Computed values

triclinic C4H5IN2O in P-1 | PBE0-1/3 | calculated smallest direct gap 6.261 eV
cubic TiAl7 in Fm-3m | HSE06 | lowest optical phonon at the zone centre (negative if imaginary) 122.7 cm⁻¹
tetragonal CoNiAl2 in P4/mmm | HSE06 (remark: without LO-TO splitting) | top optical phonon 399 cm⁻¹
tetragonal ZrTiSi in I4/mmm | r²SCAN | volume 17.6 Å³ per atom
trigonal Cs2CuNiCl6 in P-3m1, lattice fixed to that of Rb2CuNiCl6 | r²SCAN (remark: doubtful) | net moment 0.30 μB per atom
chalcopyrite MgSiP2 in I-42d, -4.5% uniaxial strain along [110] | HSE06 | calculated band gap 2.12 eV [experimental value: unstrained MgSiP2 (chalcopyrite, I-42d): band gap = 2.03 eV]
monoclinic AgAl2S3I in Cm | DD-RSH-CAM | calculated smallest direct gap 3.644 eV
orthorhombic RuCu5 in Cmmm, at p = 5 GPa | GGA-PBEsol | volume 11.5 Å³ per atom
monoclinic InGaAl4Se6 in Cm, [010]–[001] shear strain: +2.25% | LDA | calculated smallest direct gap 1.573 eV
nickel orthosilicate spinel, at p = 20 GPa | GGA-PBEsol | mean electron mass 1.25 electron masses
tetragonal NaYSn2O6 in P4/mmm, lattice fixed to that of NaLaSn2O6 | GGA-PBEsol | calculated smallest direct gap 2.038 eV
monoclinic CsAlTe2 in C2/c | SevenNet-l3i5 (machine-learned potential) | energy of formation -0.88 eV per atom
orthorhombic Ni5Al3 in Cmmm | GGA-PBEsol | density of states within about 0.2 eV of the Fermi level 0.475 states/eV per atom
BaYCo4P4 in P4/mmm, at 3 GPa | r²SCAN | volume 15.2 Å³ per atom
MgCdHg2Se4 in Amm2 | HSE06 | energy relative to the I-42m order 1.063 meV/atom
tetragonal Tl2MnSnTe4 in I-42m, (001) plane strained biaxially by +2% | r²SCAN | largest spin moment on one atom 4.372 μB | energy relative to the unstrained cell 3.168 meV/atom | mean in-plane stress, positive in tension 0.785 GPa